{"compound": "amorphous SiO2 with 4.1 OH per nm²", "system": "tetrakis(dimethylamido)hafnium adsorbed on a full inhibitor layer of butyltrihydroxysilane (bound by Si(nBu)(OH)3 + H* → SiC4H11O2* + H2O; 2.8 per nm²), 1.45 nm² cell, gas at 10 Pa", "method": "transition-state theory on HSE06-D3(BJ)//r²SCAN+rVV10", "remark": "not checked against measurements; one patch of a glass that a learned potential made; the slab has a lower form; with estimated vibrations", "log10 θ_mol,eq (fractional, non-reactive) at 250 °C": -6.8}
{"compound": "bare Ru(0001)", "system": "tetrakis(dimethylamido)hafnium adsorbed on a full inhibitor layer of chlorotrimethylsilane (bound by SiMe3Cl → SiC3H8Cl* + ½ H2; 1.9 per nm²), less one molecule per cell,, 1.57 nm² cell, gas at 10 Pa", "method": "transition-state theory on optB88-vdW//r²SCAN+rVV10", "remark": "not checked against measurements; the inhibitors move aside, over an unknown barrier; the reference layer relaxed to a lower form; with estimated vibrations", "log10 θ_mol,eq (fractional, non-reactive) at 250 °C": -2.2}
{"compound": "a-Si3N4 slab terminated by NH2 (4.3 nm⁻²) and NH (4.3 nm⁻²)", "system": "butanoic acid adsorbed, 1.16 nm² supercell, gas pressure 10 Pa", "method": "transition-state theory on optB88-vdW//r²SCAN+rVV10", "remark": "not checked against measurements; one patch of a glass that a learned potential made; the slab has a lower form", "log10 θ_mol,eq (fractional, non-reactive) at 250 °C": -3.1}
{"compound": "bare W(110)", "system": "MoOCl4 adsorbed on a full inhibitor layer of trimethoxy(propyl)silane (bound by Si(nPr)(OMe)3 → SiC5H13O2* + CH2O* + ½ H2; 2.0 per nm²), 1.48 nm² cell, gas at 10 Pa", "method": "transition-state theory on r²SCAN+rVV10", "remark": "not checked against measurements; each molecule is taken to wait as the bound ion; the adsorbed precursor is ionized, so this holds only at about one per cell; with estimated vibrations", "log10 θ_mol,eq (fractional, non-reactive) at 400 °C": 0.0}
{"compound": "amorphous Al2O3 with 7.2 OH/nm²", "system": "dicarbonyl(methylcyclopentadienyl)(nitrosyl)molybdenum adsorbed on a full inhibitor layer of bis(dimethylamino)dimethylsilane (bound by SiMe2(NMe2)2 + H* → SiC4H12N* + C2H7N; 1.8 per nm²), 1.11 nm² supercell, gas pressure 10 Pa", "method": "transition-state theory on rev-vdW-DF2//r²SCAN+rVV10", "remark": "not checked against measurements; one patch of a glass that a learned potential made; the slab has a lower form; with estimated vibrations", "log10 θ_mol,eq (fractional, non-reactive) at 250 °C": -9.7}
{"compound": "pristine TiN(100)", "system": "MoOCl4 adsorbed on a full inhibitor layer of ethanol (bound by EtOH → C2H5O* + ½ H2; 6.7 per nm²), 1.78 nm² supercell, gas pressure 10 Pa", "method": "transition-state theory on optB88-vdW//r²SCAN+rVV10", "remark": "not checked against measurements; each molecule is taken to wait as the bound ion; the adsorbed precursor is ionized, so this holds only at about one per cell; with estimated vibrations", "log10 θ_mol,eq (fractional, non-reactive) at 400 °C": -1.0}
{"compound": "amorphous HfO2 with 6.7 OH per nm²", "system": "bis(cyclopentadienyl)dimethylhafnium adsorbed, 1.19 nm² cell, gas at 10 Pa", "method": "transition-state theory on optB88-vdW//r²SCAN+rVV10", "remark": "not checked against measurements; one patch of a glass that a learned potential made", "log10 θ_mol,eq (fractional, non-reactive) at 250 °C": -1.9}